compound, symmetry, method, result
Zn2RuSc3, "Cmmm, No. 65", DFT (r2SCAN), nearest neighbours (Sc–Ru) 2.73 Å; nearest neighbours (Sc–Zn) 2.86 Å
InRhBa2, "Amm2, No. 38", DFT (r2SCAN), nearest neighbours (Rh–In) 2.68 Å; nearest neighbours (Ba–Rh) 3.20 Å; nearest neighbours (Ba–In) 3.47 Å
MoU3K4O12, "I4/mmm, No. 139", r²SCAN+U, nearest neighbours (U–O) 2.05 Å; nearest neighbours (Mo–O) 2.17 Å; nearest neighbours (K–O) 2.99 Å
U2Tl3RbTe6, "C2/m, No. 12", r²SCAN+rVV10, nearest neighbours (U–Te) 2.90 Å; nearest neighbours (Tl–Te) 3.28 Å; nearest neighbours (Rb–Te) 3.48 Å